Computed values

PBEsol+DMFT gives a (110)-oriented tetragonal Ta$_{2}$MoPd surface (space group P4/mmm) (film 4.6 angstroms in thickness) a largest lasting magnetic moment of any d shell in the paramagnetic regime of 0.016 Bohr magnetons, a largest instantaneous d-shell magnetic moment of 1.726 Bohr magnetons and a QP mass enhancement of 1.022.

PBEsol+DMFT gives a (110)-oriented monoclinic Fe$_{2}$Ir surface (space group C2/m) (film 7.9 angstroms in thickness) a largest lasting magnetic moment of any d shell in the paramagnetic regime of 2.799 Bohr magnetons and a largest instantaneous d-shell magnetic moment of 2.954 Bohr magnetons.